Computed values

Compound	Space group	Case	Method	Theoretical minimum direct band gap [eV]
ScYCSe	R3m	(11-20) facet, thickness t = 8.9 Å	HSE	1.335
ordered Cd0.4Zn0.6Se	I-4m2	(100) facet, thickness t = 4.1 Å	HSE	2.892
NaLuSe2 (sodium lutetium selenide)	R-3m	(11-20) facet, thickness t = 8.0 Å	r²SCAN	2.637
K2NiF4-type Ca2SiO4	I4/mmm	-	DFT-LDA	5.025